Calculated properties

TaNi₂B₂ (I4/mmm, No. 139) by r²SCAN (remark: the magnetic order is undecided) -> net moment 0.00 μB/atom
SrPbTiSnS6 (P21/m) by r²SCAN -> net moment 0.00 μB/atom
Mg₁₉Zn₈N₁₈ (P31m, No. 157) by r²SCAN -> net moment 0.00 μB/atom
CrGeO₃ (P3̄1m, No. 162) by r²SCAN -> net moment 0.00 μB/atom
Ba₂Re₂O₉ (Pnma, No. 62) by r²SCAN -> net moment 0.00 μB/atom
strontium manganese trioxide (Pm3̄m, No. 221) by r²SCAN -> net moment 0.00 μB/atom
CdInPS (P3m1, No. 156) by HSE06 -> net moment 0.00 μB/atom
NaAl(CN₂)₂ (Pbcn, No. 60) by B3LYP -> net moment 0.00 μB/atom
Be₁₂BC₅ (P3̄m1, No. 164) by PBEsol -> net moment 0.00 μB/atom
Sc₇O₂N₅ (C2/m, No. 12) by r²SCAN -> net moment 0.00 μB/atom
HfIrSn (P6̄2m, No. 189) by r²SCAN -> net moment 0.00 μB/atom
In4SnBi4 (I4/m) by r2SCAN+rVV10 -> net moment 0.00 μB/atom
Zr₄InC₃ (P6₃/mmc, No. 194) by PBEsol -> net moment 0.00 μB/atom
germanium(IV) sulfate (C2/c, No. 15) by r2SCAN+rVV10 -> net moment 0.00 μB/atom
palladium(II) sulfide (P6₃/mmc, No. 194) by r²SCAN -> net moment 0.00 μB/atom
Hf₂ON₂ (P3̄c1, No. 165) by r²SCAN -> net moment 0.00 μB/atom